DFT results

Q: What does GW (G0W0@PBE) give for orthorhombic ordered Mg0.5Zn0.5F2 [Cmmm, orthorhombic] (+1.5% shear strain between [010] and [001])?
A: The calculated VBM–CBM gap is 8.79 eV.

Q: What does PBE give for rhombohedral ordered In0.8Al0.2P [R3m, rhombohedral]?
A: The enthalpy of formation is -0.29 eV per atom.